First-principles data

bare NiSi(010), in the setting Pnma, whose b is the shortest axis, surface Si atom (bonded to 4 Ni and Si, and to S of the adsorbate; 0.1 Å above the adsorbate-free surface's top heavy atom; one of 2 alike) beside intact adsorbed SF4, coverage 0.89 per nm² by r²SCAN+rVV10 (remark: the thin slab distorts; the surface is metastable, as it has a lower form; at best metastable, as a reacted form is lower) → shortest Si-Ni bond distance 2.28 Å, largest bond length d(Si–Ni) 2.39 Å, interatomic distance between bonded Si atoms 2.48 Å, substrate–adsorbate bond distance d(Si–S) 2.48 Å